First-principles data

Q: What does r²SCAN give for the H_i-C_i associate in 4H-silicon carbide (4H polytype, charge -1, C1 symmetry, atom: the defect's H, with 1 C as neighbours) (remark: further local modes may be missing)?
A: The Einstein frequency along the stiffest axis (all other atoms fixed) is 2881 cm-1, the middle principal Einstein frequency of the atom with the rest of the lattice held fixed is 1413 cm-1 and the single-atom vibrational frequency in the softest direction with all other atoms frozen is 1068 cm-1.

Q: What does r²SCAN give for the C_i-B_Si associate in silicon (charge 0, C2v symmetry, atom: the defect's C, with 1 B and 2 Si as neighbours)?
A: The Einstein frequency along the stiffest axis (all other atoms fixed) is 868 cm-1, the middle principal Einstein frequency of the atom with the rest of the lattice held fixed is 718 cm-1 and the single-atom vibrational frequency in the softest direction with all other atoms frozen is 322 cm-1.

Q: What does r²SCAN give for the Zr_Si-P_Si associate in alpha-quartz silica (space group P3221, no. 154) (charge +1, C1 symmetry, atom: the defect's P, with 4 O as neighbours)?
A: The Einstein frequency along the stiffest axis (all other atoms fixed) is 794 cm-1, the middle principal Einstein frequency of the atom with the rest of the lattice held fixed is 751 cm-1 and the single-atom vibrational frequency in the softest direction with all other atoms frozen is 740 cm-1.